Calculated properties

Task: estimate the GGA-PBEsol result for a neutral barium self-interstitial in tetragonal Ba₂NbO₆Ti (P4/mmm) (30-atom cell, from the pure elements) (remark: doubtful).
Answer: E_form 10.46 eV

Q: What does RPBE give for the (10-10) surface of wurtzite InAs (P63mc) (11.3 Å film)?
A: The ionization potential is 4.70 eV.
In experiments on InAs (F-43m), the ionisation energy is 5.42 eV.

Task: estimate the LDA result for the (11-20) trigonal AlAsIn₂P₂ surface (P3m1) (6.2 Å film) (remark: doubtful: it includes the strain energy of another functional's geometry).
Answer: surface formation energy 0.83 J m-2

Task: estimate the MACE-MPA-0 (machine-learned potential) result for tetragonal As₂CoLi₂Mn (P-4m2).
Answer: volume per atom 15.0 Å³ per atom